DFT results

compound; system; theory; remark; E_a from the adsorbed reactant [eV]; saddle-point energy with respect to the gaseous reactant [eV]
reaction Rh(MeCp)(chd)* → Rh(MeCp)* + chd* on Rh(111) precovered with 1.3 (MeCp) per nm²; 1.57 nm² cell, chd: 1,3-cyclohexadiene; optB88-vdW//rev-vdW-DF2; "the same calculation in rev-vdW-DF2 missed its lab check on clean surfaces' barriers; the barrier may be too high, as the path starts above the reactants' lowest state; the saddle is mainly another motion than the bond's breaking"; 1.38; 0.25